## B-substituted 3C-SiC (F-43m, 1.56% of the Si sublattice, dopant concentration 7.6×10²⁰ cm⁻³), periodic array of neutral dopants, at the undoped r2SCAN lattice, no spin-orbit coupling
LAK on r2SCAN geometries results
remark: the same calculation in HSE06 missed its lab check
optical effective mass (undoped host with as many holes in rigid bands): 0.692 m_e
unscreened plasma energy (undoped host with as many holes in rigid bands): 1.23 eV